Calculated properties

PBEsol predicts that a (110) slab of chalcopyrite copper indium sulfide [#122] (7.9 Å thick film) (remark: doubtful: it includes the strain energy of another functional's geometry) has a surface energy γ of 0.59 J m-2. LDA predicts that a (001) slab of B20 RhSn (7.6 Å thick film) has a surface energy γ of 1.29 J m-2. PBE predicts that a (0001) slab of Au2InGa2 [#194] (13.2 Å thick film) has a surface energy γ of 0.63 J m-2. r2SCAN gives the (110) surface of zinc-blende InSb [F-43m] (9.2 Å film) a surface energy γ of 0.44 J m-2. PBEsol gives a (110) slab of Nb3Mo4 [#12] (8.7 Å thick film) a surface energy γ of 3.06 J m-2. PET-OMat-S (machine-learned potential) gives a (110) slab of ordered Ta0.5Nb0.5N [#36] (4.1 Å thick film) a surface energy γ of 2.55 J m-2. LDA gives a (100) slab of GaAl2 [#12] (7.0 Å thick film) (remark: doubtful: it includes the strain energy of another functional's geometry) a surface energy γ of 0.79 J m-2. RPBE predicts that a (11-20) slab of Al2NP [#160] (6.9 Å thick film) (remark: doubtful: it includes the strain energy of another functional's geometry) has a surface energy γ of 0.34 J m-2.